First-principles data

At the r²SCAN+D3(BJ) level, BaGe2O3 in #15 (at 2 GPa) shows a theoretical direct gap E_g,dir of 2.194 eV.